First-principles data

## β-silicon nitride, silicon-site phosphorus, total spin moment of 1 μB in the 0 charge state and 0 μB in the -1 charge state, with a metastable structure in the 0 charge state
r²SCAN results
remark: one charge is never the lowest (negative U); it has rearranged away from the named sites; one vibration describes it poorly; such values missed their lab check
Huang Rhys factor (charge 0, from the geometry of charge -1): 29
effective phonon energy (charge 0, along the 0/-1 configuration coordinate): 65 meV
Huang Rhys factor (charge -1, from the geometry of charge 0): 54
effective phonon energy (charge -1, along the 0/-1 configuration coordinate): 44 meV
emission width at 0 K (hole capture at charge -1): 0.43 eV